Calculated properties

We ran DD-PBE0 on HSE06 geometries on the C–Hf complex (C(O)–Hf(Zr)) in baddeleyite (zirconium oxide) (charge +3, spin 1/2, on the O site with 3 Zr at a mean 2.09 Å, about C1 symmetry, nucleus: Zr with 6 O at 2.06 to 2.21 Å and 1 C at 2.33 Å, 2.33 Å from the atom with the most spin) (remark: the isotropic part lacks core polarization) and found that its axial hyperfine parameter b of ⁹¹Zr (defined by A∥ = a + 2b) is -11.9 MHz.
When substitutional Rh on the Hf site in ordered Hf₀.₅Zr₀.₅O₂ (space group Pc) (polar orthorhombic phase, Hf and Zr in alternate (001) planes, charge +1, spin 1, about C1 symmetry, nucleus: Zr with 7 O at 2.06 to 2.28 Å, 3.64 Å from the atom with the most spin) is calculated with r2SCAN on HSE06 geometries (remark: hardly checked against measurements for such a metal; the isotropic part lacks core polarization; in a test radical the isotropic part was over 25% off the all-electron value), the axial hyperfine parameter b of ⁹¹Zr (defined by A∥ = a + 2b) is -1.09 MHz.